Computed values

| Compound | Space group | Case | Theory | E_form at the VBM (q = 0) [eV] | E_form at the VBM (q = -1) [eV] |
|---|---|---|---|---|---|
| AgAuO2 | #14 | substitutional N impurity at the O site, in equilibrium with the host's decomposition products | r2SCAN with HSE06 band edges | 3.57 | 4.93 |
| chalcopyrite CdSnAs2 | - | substitutional Li impurity at the Cd site, at the defect's most favorable μ limit | r2SCAN+rVV10 with HSE06 band edges | 0.63 | 0.65 |